Computed values

[WC] tetragonal LaRu2Ge2 (space group No. 139), (1 0 0) surface, 4.3 Å film: work function Φ = 4.0 eV
[HISS] Mg6Pd5Sn (space group Immm), (010) surface, 10.0 Å film: work function Φ = 3.3 eV
[hybrid DFT (HSE06)] hexagonal Fe3Al2Ge (space group No. 194), (10-10) surface, 12.6 Å film: work function Φ = 4.3 eV
[optB88-vdW] LaIrZn, (11-20)-oriented slab, about 11 Å thick, with Pt for the outermost Ir: work function Φ = 3.1 eV
[hybrid DFT (HSE06)] HfTiSi, (101)-oriented slab, about 10 Å thick (on the ordered crystal's own axes): work function Φ = 3.1 eV
[DFT (r2SCAN)] rhombohedral IrRhNi2Al4 (space group No. 166), (11-20) surface, 6.2 Å film: work function Φ = 4.9 eV
[HISS] YSi2, (10-11)-oriented slab, about 8 Å thick, with Ge for the outermost Si: work function Φ = 4.0 eV
[DFT-PBEsol] trigonal NbW4Mo (space group No. 156), (11-20) surface, 9.0 Å film: work function Φ = 4.8 eV
[AM05] monoclinic CaLaO4 (space group No. 8), (0 1 0) surface, 8.0 Å film: work function Φ = 4.1 eV
[hybrid DFT (HSE06)] trigonal YIr2O6 (space group No. 162), (11-20) surface, 7.8 Å film (remark: not the ground state; doubtful: this k-mesh is coarse for a metal): work function Φ = 5.4 eV
[DFT-PBEsol] WSSe, Sb-for-W substitution (next to 4 S and 2 Se) in a sheet, 8.33% Sb: work function Φ = 5.1 eV
[DFT-PBEsol] cubic TiMnCoGe (space group No. 216), (1 1 0) surface, 4.1 Å film: work function Φ = 4.3 eV